Compound	Space group	System	Theory	Remark	Result
bare TiN(100) slab	-	reaction [C6H6N]* + Ru(EtCp)2 → EtCp* + [C6H6N]Ru(EtCp)* (Ru(EtCp)2 = bis(ethylcyclopentadienyl)ruthenium) at a full inhibitor layer of aniline (bound by aniline → C6H6N* + ½ H2; 4.5 per nm²), less one molecule per cell,, lateral cell area 1.78 nm², under 10 Pa of gas	transition-state theory on rev-vdW-DF2//r2SCAN+rVV10	not checked against measurements; a lower path may exist; from a constrained structure, not a true saddle; its electronic state is in doubt; the final products' energy is unknown; with estimated vibrations	log10 of the site-normalised net rate (s⁻¹) at 150 °C, parallel reactions not considered -53.4; log10 of the site-normalised net rate (s⁻¹) at 250 °C, parallel reactions not considered -43.4; log10 of the site-normalised net rate (s⁻¹) at 350 °C, parallel reactions not considered -36.5
fluorinated α-Al2O3(0001), with 10.2 F per nm²	-	reaction Al* + TMEDA(g) → Al(TMEDA)* (TMEDA = tetramethylethylenediamine) at a top Al atom (originally bonded to 3 F and 3 O), in a rebuilt form of the surface, 1.37 nm² cell	r2SCAN+rVV10	not checked against measurements; the starting site has a lower form; the surface has many rebuilt forms, and lower ones may exist	ligand uptake energy (negative = exothermic) -2.56 eV
Lu + Pt system (two neutral atoms in free space)	-	lowest-lying state found, central collision (b = 0), energy in the centre-of-mass frame	scalar-relativistic ωB97M-V	not checked against measurements; lacks spin-orbit coupling, which matters here	distance of closest approach r$_{0}$ at E = 1 eV 1.800 Å; distance of closest approach r$_{0}$ at E = 3 eV 1.743 Å; distance of closest approach r$_{0}$ at E = 10 eV 1.617 Å; distance of closest approach r$_{0}$ at E = 30 eV 1.439 Å; distance of closest approach r$_{0}$ at E = 100 eV 1.205 Å
α-PbO2-type TiO2 with 4 Ta for Ti and 1 Ti vacancy in 16 formula units	-	minimum-energy configuration among those examined, at zero applied stress	r2SCAN+rVV10	this method missed its lab check; the rutile cell can't hold a distortion that may lower it; these methods wrongly put other TiO2 phases below rutile; the α-PbO2-type cell's phonons weren't tested	energy relative to rutile -10.9 meV per formula unit
aqueous cleavage of the B-N bond of B(OH)2-NHBH2 (a cluster model of boron nitride) by HF with H3O⁺	-	3 additional explicit water molecules, 1 M preassociated etchant, associative pathway	ωB97M-V/SMD//B3LYP-D4	this method missed its lab check	E$_{elec}$(RC) rel. to isolated reactants -35.6 kJ/mol; TS1 electronic energy relative to infinitely separated reactants (B-F bond forming, H transferring) 0.2 kJ/mol; electronic energy of the first intermediate (adduct) relative to the separated reactants -19.2 kJ/mol; ΔE(TS2, H transfer) relative to separated reactants -18.6 kJ/mol; ΔE$_{elec}$ of INT2 (adduct) vs. separated reactants -48.3 kJ/mol; ΔE$_{el}$ of the H-transfer transition state TS3 vs. separated reactants -3.8 kJ/mol
SiCl$_{2}$SiCl$_{3}$* → SiCl$_{3}$* + SiCl$_{2}$* on Si-terminated tetragonal MoSi$_{2}$(112)	-	-	RPBE//rev-vdW-DF2	not checked against measurements	reaction energy for separately adsorbed reactants and products -0.37 eV
SiH3 adsorbed on Mo(110) precovered with 6.2 Br per nm²	-	1.12 nm² cell	rev-vdW-DF2	this method missed its lab check on clean surfaces; an adsorbed state may be short-lived	ΔE$_{f}$ [SiH$_{4}$(g)/H$_{2}$(g) reference] -1.44 eV; coverage-induced change in adsorption energy from the clean surface (positive if weaker) 0.68 eV
low quartz (silica)	-	interstitial boron, in the q = +3 charge state	r²SCAN	such values missed their lab check	mean initial-state O 1s binding energy shift of 4 atoms at 1.5 Å from the defect centre, relative to the pristine crystal 5.45 eV; mean initial-state O 1s binding energy shift of 2 atoms at 3.2 Å from the defect centre, relative to the pristine crystal 2.71 eV; initial-state O 1s ΔBE referenced to the defect-free host (1 atom, distance to defect center 3.4 Å, algebraic minimum over 2 nonequivalent sites at that distance) 2.60 eV; initial-state O 1s core-level binding energy shift relative to the pristine crystal, averaged over 2 atoms at 3.4 Å from the defect center (higher value of 2 inequivalent site types at that distance) 3.21 eV; defect-induced change in the 1s binding energy of one oxygen atom 3.5 Å from the center of the defect (initial-state model, relative to the perfect crystal) 3.26 eV
the fourth transition state in the aqueous cleavage of the Ge-O bond of GeCl3-OGeH3 (a cluster model of GeO2) by HF2⁻	-	3 further explicit waters, etchant at 1 mol/L, associative path; at this point: Ge-O breaks	B3LYP-D4/C-PCM	-	internuclear distance of the scissile Ge–O bond to the leaving group 3.051 Å; magnitude of the imaginary wavenumber 42 cm^-1
gas-phase reaction Hf(CH3O)3Cp + Si(OH)(CH3)(OSiH3)2 → Hf(OSi(CH3)(OSiH3)2)(CH3O)2Cp + CH3OH	-	second reactant: a molecular model of a silanol beside a methyl; surface modeled: a low-k organosilicate	ωB97M-V//ωB97X-D3(BJ)	not checked against measurements; the saddle lies below the separated products	enthalpy barrier at 298 K with respect to the free reactants on the singlet potential energy surface -55.9 kJ/mol
amorphous Ta2O5 with 4.7 OH per nm²	-	reaction O-H* + HfCp2Cl2 → O-Hf(C5H5)2Cl* + HCl (HfCp2Cl2 = dichlorobis(cyclopentadienyl)hafnium), 1.27 nm² cell, gas at 10 Pa	transition-state theory on HSE06-D3(BJ)//r2SCAN+rVV10	r2SCAN+rVV10 missed its lab check on sticking probabilities; one patch of a glass that a learned potential made; the slab has a lower form; with estimated vibrations	log10 of the site-normalised net rate (s⁻¹) at 150 °C, parallel reactions not considered 2.7; log10 of the site-normalised net rate (s⁻¹) at 250 °C, parallel reactions not considered 3.9; log10 of the site-normalised net rate (s⁻¹) at 350 °C, parallel reactions not considered 3.9; log10 of the site-normalised net rate (s⁻¹) at 450 °C, parallel reactions not considered 3.4
HI adsorbed on Si-terminated CoSi2(111) precovered with 7.2 I per nm²	-	1.12 nm² cell	rev-vdW-DF2	-	Bader net charge Q$_{ads}$ -0.07 e; adsorption-induced work function change 0.10 eV; upper end of the adsorbate's harmonic vibrational spectrum 1804 cm^-1
α-aluminum fluoride	R-3c	interstitial hydrogen	HSE06	the host's gap may be too narrow	(+1/0) level relative to the valence band maximum 6.87 eV; (+1/0) level's depth below the conduction band minimum 3.66 eV; (0/-1) level relative to the valence band maximum 7.86 eV; (0/-1) level's depth below the conduction band minimum 2.68 eV
silicon (Si)	-	complex formed by interstitial hydrogen and a substitutional carbon impurity, global-minimum configuration found for each charge state	DD-r2SCAN	-	defect relaxation volume for q = 0 -10.3 Å3; dE_f/dε for biaxial strain in the (001) plane, tension positive, q = 0 80 meV/%; lowest slope of formation energy vs. tensile strain among defect orientations, uniaxial stress along [110], charge 0 -19 meV/%; strain derivative of the defect formation energy for uniaxial stress along [110] (tensile strain positive), charge state 0, maximum over defect orientations 94 meV/%
gas-phase ion-pair formation e⁻ + SnEt3Cl → SnEt3⁺ + Cl⁻ + e⁻	-	-	PBE0-D3(BJ)//ωB97X-D3(BJ)	not checked against measurements	thermochemical threshold E$_{th}$(0 K) 6.81 eV
(010) face of MnP-type NiSi with an isolated F adatom in each surface cell	-	A = 114 Å² per surface cell	PBEsol + Boltzmann transport	the same calculation in r2SCAN missed its lab check on pure metals	complement of the specularity parameter, 1 - p (0 for specular scattering) 0.560; (ρ$_{film}$ − ρ$_{0}$)·t/2 for a thick film with two identical surfaces, averaged over current directions 12.16 μΩ cm nm; (ρ − ρ$_{bulk}$)·d per surface of a thick film, current parallel to [100] 9.04 μΩ cm nm; (ρ − ρ$_{bulk}$)·d per surface of a thick film, current parallel to [001] 15.28 μΩ cm nm; per-defect diffuse scattering cross section 18.9 Å²; rise in ρd above the clean-surface value, normalised to one defect per nm² 4.11 μΩ cm nm
IGZO (InGaZnO$_{4}$)	P2/m	complex formed by interstitial fluorine and an aluminum substitutional on gallium, Ga and Zn ordered in rows, charge 0, spin 1/2, about C1 symmetry, nucleus: O with 1 Ga at 1.87 Å and 2 Zn at 1.99 to 2.01 Å, 2.34 Å from the atom with the most spin	HSE06	-	oxygen-17 hyperfine interaction tensor eigenvalue closest to zero -14.1 MHz; principal component of A(¹⁷O) with the second-largest magnitude -14.2 MHz; largest-magnitude principal value of the ¹⁷O hyperfine tensor -128 MHz; core contribution to the ¹⁷O Fermi contact term 32.3 MHz
gaseous SbOCl	-	name: chlorooxoantimony	ωB97X-D3(BJ)	-	Sb–O distance 1.784 Å; Sb–Cl distance 2.342 Å; Cl–Sb–O angle 104 degrees
process C$_{5}$F$_{12}$(g) + e⁻ → CF$_{3}$CFCF$_{2}$CF$_{2}$CF$_{3}$⁺(g, rearranged) + F(g) + 2e⁻	-	parent molecule: perfluoropentane	r2SCAN-D4//ωB97X-D3(BJ)	-	thermochemical threshold E$_{th}$(0 K) 13.99 eV
HN(CH$_{3}$)$_{2}$ adsorbed on the Si-terminated C54 TiSi$_{2}$(111) surface	-	-	optB88-vdW//rev-vdW-DF2	the same calculation in rev-vdW-DF2 missed its lab check	binding energy to the surface (negative if bound) -1.00 eV; formation energy relative to CH$_{4}$(g), NH$_{3}$(g) and H$_{2}$(g) 0.88 eV
amorphous oxide with a metal composition of In:Ga:Zn = 2:1:1	-	Ga atom (bonded to 4 O; 3.32 Å from the defect) at interstitial H (charge -1; as H on metal; nearest metals In at 1.9 Å, In at 2.0 Å, Ga at 3.2 Å, Ga at 3.3 Å and In at 3.3 Å)	HSE06 on r2SCAN geometries	such values missed their lab check; a learned potential made the glass; usually not the lowest form at this charge	⁷¹Ga quadrupolar coupling constant C_Q -8.5 MHz
a free-standing (100) film of 6 cation layers cut from rutile (P42/mnm) TiO2	-	2×2 cell, with 3 × (O replaced by NH) on each face per 54 Å² cell	LDA on r2SCAN+rVV10 geometries	not checked against measurements; these methods wrongly put other TiO2 phases below rutile	energy relative to the bulk rutile (P42/mnm) phase and free NH3 and H2O at 0 K 549.6 meV per cation
planar-constrained hexagonal h-AlN with 25% of the cations replaced by Sc	-	ε$_{xx}$ = ε$_{yy}$ = 0% referred to the wurtzite phase's (0001) plane, one SQS realization, Al$_{36}$Sc$_{12}$N$_{48}$	r2SCAN+rVV10	-	effective coordination of Al atoms 3.5; average first-shell bond length of Al 1.848 Å; effective coordination of Sc atoms 4.4; average first-shell bond length of Sc 2.037 Å; effective coordination of N atoms 3.6; average first-shell bond length of N 1.884 Å
fluorinated m-HfO$_{2}$(-111) at a coverage of 18.3 F atoms nm⁻²	-	C atom (bonded to 3 H and C; one of 2 alike) of intact adsorbed acetylacetone (enol), adsorption density 0.76 nm⁻²	PBEsol ΔSCF on r2SCAN+rVV10 geometries	its lab check passed, but had no case like this; the surface is metastable, as it has a lower form; a bond of the surface opens	C 1s binding energy (referenced to the vacuum level of the adsorbate-free surface, calibrated to one measured line) 292.21 eV